Calculated properties

| compound | space group | case | theory | remark | result |
|---|---|---|---|---|---|
| HfNbN2 | P-3m1, trigonal | (11-20) surface plane, 4.5 Å thick film | r2SCAN meta-GGA | - | density of states within about 0.2 eV of the Fermi level 0.603 states/eV per atom |
| ZrTiPt2Si4 | Pm, monoclinic | neutral zirconium vacancy (V_{Zr}), 32-site supercell, all Δμ = 0 relative to the elemental phases | r2SCAN meta-GGA | doubtful: it includes the strain energy of another functional's geometry | formation energy 2.60 eV |